Computed values

Task: estimate the PBEsol result for In3Ga3As4P2 [P3m1].
Answer: bulk modulus K 64 GPa

Task: estimate the PBEsol result for Ta4NiAl [I422].
Answer: bulk modulus K 206 GPa